DFT results

- self-trapped holes (a peroxide at charge +2) in amorphous InGaZnO4, on atoms within a few Å of an O site at the top of the valence band, originally bonded to Ga at 1.79 Å, Zn at 1.90 Å, Zn at 2.05 Å, Fermi level at the conduction band minimum, against the perfect film: HSE06 (relaxed in HSE06) (remark: a learned potential made the glass; not checked against measurements, and a related check on crystals missed; one site in one model) formation energy (charge +2) 3.26 eV, formation energy (charge +1) 1.76 eV